crystal	functional	remark	E_TS − E_IS, with the adsorbed reactant as initial state [eV]
the reaction CH3CC* → CH2CC* + H* on Si-terminated IrSi(011) (axes b < a < c)	optB88-vdW//rev-vdW-DF2	the same calculation in rev-vdW-DF2 missed its lab check	1.13